Calculated properties

The band of the bend of GeH bonded to three Si (2 modes per cell) at the reacting site after the step SiH2Cl2(g) → SiHCl2* + H* (at neighbouring atoms of two dimers in one row (bare Ge and bare Ge)) on bare silicon (001) surface with a 2×1 reconstruction (2.4 nm² per periodic cell) was studied in DFT (PBEsol) (remark: the product may have lower forms), where its harmonic freq. (intensity-weighted avg.) equals 542 1/cm.
The band of the rock of CH3 bonded to C (mixed with the C-C stretch of CH3 bonded to C; the 3rd highest in wavenumber of 4 such; 6 modes per cell) at the reacting site after the step O-H* + Mo(NtBu)2(NMe2)2 → O-Mo(NtBu)2(NMe2)* + HNMe2 on hydroxylated α-cristobalite SiO2(101) (single silanols, 4.9 OH/nm²) (1.6 nm² per periodic cell) was studied in DFT (PBEsol) (remark: such values missed their lab check in r2SCAN+rVV10; the product may have lower forms), where its harmonic freq. (intensity-weighted avg.) equals 901 1/cm.